DFT results

r2SCAN meta-GGA run on Sc4SnBiN2 in P-6m2, neutral Sn-on-Sc antisite (site 1 of 2), 32-atom cell finished: average outward displacement of the defect's nearest neighbors = 0.168 Å, maximum displacement of a host atom from its unrelaxed position = 0.179 Å
r2SCAN meta-GGA run on Y2TaPt9 in P4/mmm, neutral Ta-on-Pt antisite (site 4 of 4), 24-site supercell finished: average outward displacement of the defect's nearest neighbors = 0.005 Å, maximum displacement of a host atom from its unrelaxed position = 0.129 Å
DFT (PBEsol) run on Au6ZnGa in C2/m, neutral Au vacancy (next to 12 Au), 32-site supercell finished: average outward displacement of the defect's nearest neighbors = -0.053 Å, maximum displacement of a host atom from its unrelaxed position = 0.097 Å
r2SCAN meta-GGA run on Mg3NiO4 in Cmmm, neutral Mg vacancy (site 1 of 2), 32-site supercell finished: average outward displacement of the defect's nearest neighbors = 0.178 Å, maximum displacement of a host atom from its unrelaxed position = 0.200 Å
r2SCAN meta-GGA run on Ni6InSb in P-6m2, neutral Ni vacancy (site 2 of 2), 24-atom cell finished: average outward displacement of the defect's nearest neighbors = -0.014 Å, maximum displacement of a host atom from its unrelaxed position = 0.116 Å
r2SCAN meta-GGA run on GeSi3 in Pmm2, neutral Si vacancy (next to 1 Ge and 3 Si), 32-site supercell finished: average outward displacement of the defect's nearest neighbors = -0.120 Å, maximum displacement of a host atom from its unrelaxed position = 0.326 Å
r2SCAN meta-GGA run on Cu6MoO8 in Pm-3, neutral Mo-on-Cu antisite, 30-site supercell (remark: doubtful) finished: average outward displacement of the defect's nearest neighbors = 0.017 Å, maximum displacement of a host atom from its unrelaxed position = 0.064 Å
r2SCAN meta-GGA run on Mg2HfPt3 in P-3m1, neutral Pt-on-Hf antisite, 36-site supercell finished: average outward displacement of the defect's nearest neighbors = 0.053 Å, maximum displacement of a host atom from its unrelaxed position = 0.300 Å
r2SCAN meta-GGA run on Mg6Ga5Al in Immm, neutral Mg vacancy (next to 2 Al, 6 Ga and 4 Mg), 36-site supercell finished: average outward displacement of the defect's nearest neighbors = -0.072 Å, maximum displacement of a host atom from its unrelaxed position = 0.210 Å
r2SCAN meta-GGA run on Pd5CuSe8 in I-4m2, neutral Se vacancy (next to 4 Pd), 28-atom cell finished: average outward displacement of the defect's nearest neighbors = 0.093 Å, maximum displacement of a host atom from its unrelaxed position = 0.380 Å
r2SCAN meta-GGA run on Pb7S5SeTe in Imm2, neutral Te-on-Pb antisite (site 7 of 7), 28-site supercell finished: average outward displacement of the defect's nearest neighbors = 0.003 Å, maximum displacement of a host atom from its unrelaxed position = 0.283 Å
r2SCAN meta-GGA run on CrRu3 in Imm2, neutral Ru-on-Cr antisite, 36-site supercell finished: average outward displacement of the defect's nearest neighbors = 0.020 Å, maximum displacement of a host atom from its unrelaxed position = 0.031 Å
HSE06 hybrid DFT run on ZrTi2GeO8 in C222, neutral Ti-on-Zr antisite, 72-atom cell finished: average outward displacement of the defect's nearest neighbors = -0.107 Å, maximum displacement of a host atom from its unrelaxed position = 0.128 Å
DFT (PBEsol) run on Mo4MnB2Si in Fmmm, neutral B-on-Si antisite, 32-site supercell (remark: not the ground state) finished: average outward displacement of the defect's nearest neighbors = -0.062 Å, maximum displacement of a host atom from its unrelaxed position = 0.093 Å
DFT (PBEsol) run on Ge7S3Se2Te2 in Cm, neutral Se-on-Ge antisite (site 5 of 7), 42-site supercell finished: average outward displacement of the defect's nearest neighbors = 0.186 Å, maximum displacement of a host atom from its unrelaxed position = 0.893 Å
r2SCAN meta-GGA run on La3Pt2Zn4 in C2/m, neutral Zn vacancy (next to 1 Pt and 2 Zn), 27-site supercell finished: average outward displacement of the defect's nearest neighbors = 0.078 Å, maximum displacement of a host atom from its unrelaxed position = 0.138 Å